{"compound": "S1 Se1 Sr4 Te2", "space_group": "P2/m, monoclinic", "method": "r2SCAN+rVV10", "electron effective mass [m₀]": 0.40}